Calculated properties

Compound  Space group  Case  Theory  Remark  DOS within ~0.4 eV of E<sub>F</sub> [states/eV per atom]
monoclinic ReW<sub>3</sub>Se<sub>7</sub>Te  Pm  P-for-Se substitution (site 1 of 7), 14.3% P doping  r2SCAN+SOC  doubtful: the average over energy may be far from the value at the Fermi level itself, and can even change the other way  0.083
monoclinic SnAg<sub>2</sub>Sb  P2<sub>1</sub>/m  -  PBEsol  -  0.365
monoclinic GaY<sub>6</sub>Te<sub>5</sub>  C2/m  -  mBEEF  -  0.420
orthorhombic Cu<sub>2</sub>GeS<sub>3</sub>  Imm2  Te-for-S substitution (next to 2 Cu and 2 Ge), on 1 of 15 sublattice sites  GAM  -  0.091